We ran LDA (VWN) on CsRbNaP (P6_3mc) (remark: doubtful: it includes the strain energy of another functional's geometry) and found that its mixing energy relative to Rb2NaP and Cs2NaP in the P63/mmc structure is 6.917 meV per atom.